Task: estimate the DD-r2SCAN result for Li on Zn's site next to Zn on Ga's site in InGaZnO4 [P2/m] (with its cations ordered, in its lowest form at each charge) (remark: not checked against measurements).
Answer: relaxation volume (charge 0) 5.1 Å³, slope of the formation energy with tensile biaxial strain in the (001) plane (charge 0) -80 meV/% and slope of the formation energy with tensile strain under uniaxial stress along [100] (charge 0) -61 meV/%

Q: What does transition-state theory on rev-vdW-DF2//r2SCAN+rVV10 give for tris(acetylacetonato)ruthenium adsorbed on a full inhibitor layer of bis(dimethylamino)dimethylsilane (bound by SiMe2(NMe2)2 + H* → SiC4H12N* + C2H7N; 0.7 per nm²) on methylated a-SiO₂ (SiOCH model) with 2.8 Si-CH₃ and 1.4 OH per nm² (slab cell with a surface area of 1.45 nm²) (remark: not checked against measurements; crowded by its periodic images; one patch of a glass that a learned potential made; the slab may have a lower form; with estimated vibrations)?
A: The Arrhenius activation energy of molecular desorption (250 °C) is 0.84 eV, the log10 of the rate constant of molecular desorption in s⁻¹ (150 °C) is 9.3, the log10 of the rate constant of molecular desorption in s⁻¹ (250 °C) is 11.2 and the log10 of the rate constant of molecular desorption in s⁻¹ (350 °C) is 12.5.